interstitial Ga near the interface of amorphous Al2O3 on amorphous InGaZn4O7, 1.0 Å into the amorphous InGaZn4O7 from interface 1, bonded to 5 O at charge +3, bonded to 3 O + 1 Zn at charge +1; HISS (remark: one site in one model; a metastable level in HSE06; includes a wider rearrangement of the stack; the defect moves or rebonds away from this site; the same calculation in HSE06 missed its lab check); transition level above valence band of amorphous InGaZn4O7 (+2/+1) 2.53 eV
C_i near the a-HfO2/a-InGaZn4O7 interface, 1.1 Å into the amorphous InGaZn4O7 from interface 2, bonded to 3 O at charge +4, bonded to 1 In + 2 O at charge 0; TASK (remark: one site in one model; one charge is only metastable; the glass itself may hold the carrier; includes a wider rearrangement of the stack; the defect moves or rebonds away from this site; not converged with the cell's size; an unsure charge correction; its depth differs with its charge; the same calculation in HSE06 missed its lab check); transition level above valence band of amorphous InGaZn4O7 (+4/0) 2.43 eV